| Formula | Space group | System | Method | Remark | E_form [eV] |
|---|---|---|---|---|---|
| ordered BaS0.25Se0.75 | R-3m, No. 166 | V_Ba^0 center (next to 3 S and 3 Se), relative to the pure elements, supercell of 32 atoms | DFT-r2SCAN | - | 7.75 |
| YGa4Al intermetallic | Pmma, No. 51 | Al_i^0 center, relative to the pure elements, supercell of 48 atoms | OFR2 | doubtful: it includes the strain energy of another functional's geometry | -0.12 |
| In5Al intermetallic | Cmmm, No. 65 | V_Al^0 center, supercell size: 36 atoms, chemical potential limit: Al-rich | optPBE-vdW | doubtful: it includes the strain energy of another functional's geometry | -0.14 |
| TiFePt2 intermetallic | P4/mmm, No. 123 | Fe_Ti^0 center, relative to the pure elements, supercell of 32 atoms | DFT-PBEsol | doubtful | 2.06 |
| KBC4N4 | I41/a, No. 88 | C_i^0 center, relative to the pure elements, supercell of 40 atoms | LAK | doubtful: it includes the strain energy of another functional's geometry | 2.37 |
| NbPt3 intermetallic | I4/mmm, No. 139 | V_Pt^0 center (site 1 of 2), supercell size: 36 atoms, chemical potential limit: Pt-rich | DFT-HSE06 | doubtful: it includes the strain energy of another functional's geometry | 1.78 |
| La2Ir4CuSi3 | P-4m2 | neutral Si vacancy (5-fold site), 30-atom cell, from the pure elements | SevenNet-l3i5 (machine-learned potential) | - | 3.22 |
| HfRh2Ag intermetallic | P4/mmm, No. 123 | Hf_Ag^0 center, relative to the pure elements, supercell of 32 atoms | DFT (LDA) | doubtful: it includes the strain energy of another functional's geometry | -2.26 |
| Y3CoAl3Sn2 | P31m | neutral Al vacancy, 27-atom cell, from the pure elements | DFT-PBEsol | - | 2.03 |
| In6GaSn2 intermetallic | C2/m, No. 12 | Ga_Sn^0 center, relative to the pure elements, supercell of 27 atoms | DFT-r2SCAN | - | 0.03 |
| Ta7Mo intermetallic | Im-3m, No. 229 | Mo_Ta^0 center (next to 8 Ta), supercell size: 32 atoms, chemical potential limit: Ta-rich | DFT-PBEsol | - | -0.20 |
| ordered Cd0.5Zn0.5Se | I-42d, No. 122 | Se_i^0 center, relative to the pure elements, supercell of 32 atoms | DFT-r2SCAN | - | 1.91 |
| MgHfTi2O7 | C2 | neutral Hf-on-Ti antisite, 33-atom cell, from the pure elements | DFT-HSE06 | - | -0.32 |
| yttrium scandium aluminum nitride YSc2Al3N6 | P-3m1, No. 164 | V_Sc^0 center, relative to the pure elements, supercell of 48 atoms | SCAN+rVV10 | doubtful: it includes the strain energy of another functional's geometry | 9.75 |
| BaPbO3 (barium metaplumbate) | Imma, No. 74 | Xe_i^0 center, relative to the pure elements, supercell of 30 atoms | DFT-r2SCAN | - | 8.20 |
| AuAg14Zn | Amm2 | neutral Au-on-Ag antisite (site 6 of 7), 32-atom cell, from the pure elements | MACE-MPA-0 (machine-learned potential) | - | -0.16 |
| yttrium palladium germanide Y4Pd3Ge | Pmm2, No. 25 | V_Pd^0 center (site 2 of 3), relative to the pure elements, supercell of 32 atoms | r2SCAN+D3(BJ) | - | 2.19 |
| Sc2MnPd9 | P4/mmm | neutral Mn-on-Pd antisite (site 1 of 4), 24-atom cell, from the pure elements | DFT-HSE06 | doubtful: it includes the strain energy of another functional's geometry | -0.72 |
| barium gadolinium gold selenide BaGdAuSe3 | Cmcm, No. 63 | V_Au^0 center, relative to the pure elements, supercell of 36 atoms | PET-OMat-S (machine-learned potential) | - | 0.15 |
| AgF3 (silver trifluoride) | Im-3, No. 204 | O_i^0 center, supercell size: 32 atoms, chemical potential limit: F-rich | DFT-PBEsol | - | 1.36 |
| Sc3ZrCo8 intermetallic | R3m, No. 160 | V_Co^0 center (site 2 of 4), relative to the pure elements, supercell of 36 atoms | DFT-PBEsol | - | 2.20 |
| Sc4Pd2AgGa intermetallic | R-3m, No. 166 | V_Ag^0 center, relative to the pure elements, supercell of 32 atoms | MACE-MPA-0 (machine-learned potential) | - | 1.02 |
| Sr2Ag3In4Sn intermetallic | P-4m2, No. 115 | V_Ag^0 center (5-fold site), relative to the pure elements, supercell of 30 atoms | PET-MAD-S 1.6 (machine-learned potential) | - | 0.62 |
| Pb8S5Se3 | P-1 | neutral Se-on-Pb antisite (site 4 of 4), 32-atom cell, from the pure elements | DFT-HSE06 | doubtful: it includes the strain energy of another functional's geometry | 2.43 |
| RhPd3 intermetallic | Pm-3m, No. 221 | C_i^0 center, supercell size: 32 atoms, chemical potential limit: Pd-rich | SCAN+rVV10 | doubtful: it includes the strain energy of another functional's geometry | 0.34 |
| SrCu intermetallic | Pnma, No. 62 | V_Cu^0 center (site 2 of 2), supercell size: 32 atoms, chemical potential limit: Cu-rich | DFT-r2SCAN | - | 0.38 |
| KH | Fm-3m | neutral H vacancy, 32-atom cell, K-rich | DFT-PBEsol | - | 0.58 |
| magnesium cadmium zinc selenide Mg2CdZnSe4 | Cm, No. 8 | Cd_i^0 center, relative to the pure elements, supercell of 32 atoms | DFT-PBEsol | - | 2.02 |
| Hf3ZrMn2 | P4/mmm | neutral Zr vacancy, 24-atom cell, from the pure elements | DFT-r2SCAN | doubtful | 2.09 |
| HfPt4Se10 | P-3m1 | neutral Se vacancy (site 2 of 5), 45-atom cell, from the pure elements | optB88-vdW | doubtful: it includes the strain energy of another functional's geometry | 1.74 |
| Hg3ZnS2Se2 | Pmm2, No. 25 | V_Zn^0 center, relative to the pure elements, supercell of 32 atoms | r2SCAN+SOC | doubtful: it includes the strain energy of another functional's geometry | 3.24 |
| Ba2Ag3Al4Sn intermetallic | P-4m2, No. 115 | V_Ba^0 center, relative to the pure elements, supercell of 30 atoms | DFT-PBEsol | doubtful: it relaxed to a cell whose proportions differ from the given one's by over 8% | 3.22 |